Computed values

- SiO2-B2O3 glass (molar ratio 70.1:29.9): r2SCAN (remark: a learned potential made the glass) dielectric constant κ (static) 3.60